[vdW-DF] tetragonal AlIr4Ti5 (space group P4/mmm, tetragonal) (remark: doubtful: it includes the strain energy of another functional's geometry): formation enthalpy = -0.75 eV atom⁻¹
[DFT (LDA)] rhombohedral HfLaN2 (space group R-3m, rhombohedral): formation enthalpy = -1.98 eV atom⁻¹
[hybrid DFT (HSE06)] AgAuNi10 (space group C2/m) (remark: doubtful: the cell isn't fully relaxed): formation enthalpy = -0.04 eV atom⁻¹
[MACE-MPA-0 (machine-learned potential)] BaCa3Ag4Sn4 (space group C2): formation enthalpy = -0.52 eV atom⁻¹
[r2SCAN+D3(BJ)-ATM] monoclinic Ca4SeSF4 (space group C2/m, monoclinic) (remark: doubtful: it includes the strain energy of another functional's geometry): formation enthalpy = -3.50 eV atom⁻¹
[AM05] W2VMo (space group Fm-3m): formation enthalpy = -0.08 eV atom⁻¹
[DFT (LDA)] orthorhombic Cu2ZnMg2O5 (space group Imm2, orthorhombic): formation enthalpy = -1.60 eV atom⁻¹
[optPBE-vdW] ScZnNiIn (space group F-43m): formation enthalpy = -0.35 eV atom⁻¹